Simulation summary

With r2SCAN+SOC, we obtain for CoNi₂ (C2/m) a magnetic anisotropy constant K of 0.16 MJ/m³, a magnetocrystalline anisotropy energy of 0.010 meV per magnetic atom, an anisotropy field of 0.33 T, a dimensionless magnetic hardness (κ) of 0.37 and an upper bound on (BH)_max of 228 kJ/m³.
With r2SCAN+SOC, we obtain for Hf2Co5ZnB2 (P4/mbm) a magnetic anisotropy constant K of 0.33 MJ/m³ and a magnetocrystalline anisotropy energy of 0.058 meV per magnetic atom.
Calculations on FeRh₄Zn₂Si (P4/mmm) with r2SCAN+SOC yield a magnetic anisotropy constant K of -0.089 MJ/m³ and a magnetocrystalline anisotropy energy of -0.058 meV per magnetic atom.
With r2SCAN+SOC, we obtain for Mn2Pd4Pt3 (C2/m) a magnetic anisotropy constant K of 2.14 MJ/m³ and a magnetocrystalline anisotropy energy of 0.90 meV per magnetic atom.
With r2SCAN+SOC, we obtain for La₂CoAgGa (P2₁/m) a magnetic anisotropy constant K of 0.072 MJ/m³ and a magnetocrystalline anisotropy energy of 0.055 meV per magnetic atom.
Calculations on LaCoNiGe₂ (I-4m2) with r2SCAN+SOC yield a magnetic anisotropy constant K of -0.40 MJ/m³ and a magnetocrystalline anisotropy energy of -0.22 meV per magnetic atom.
Calculations on VFeNiRh (Pmmm) with r2SCAN+SOC yield a magnetic anisotropy constant K of 0.71 MJ/m³, a magnetocrystalline anisotropy energy of 0.11 meV per magnetic atom, an anisotropy field of 4.2 T, a dimensionless magnetic hardness (κ) of 2.22 and an upper bound on (BH)_max of 36 kJ/m³.
Calculations on Fe₂NiPt₃ (Cmmm) with r2SCAN+SOC yield a magnetic anisotropy constant K of 0.88 MJ/m³, a magnetocrystalline anisotropy energy of 0.15 meV per magnetic atom, an anisotropy field of 1.8 T, a dimensionless magnetic hardness (κ) of 0.84 and an upper bound on (BH)_max of 311 kJ/m³.